Computed values

WC predicts that Sc2SiGeO7 (Imma, orthorhombic) (remark: doubtful: it includes the strain energy of another functional's geometry) has an E_mix (ref. Sc2Si2O7 and Sc2Ge2O7, both Fd-3m) of 2.519 meV per atom.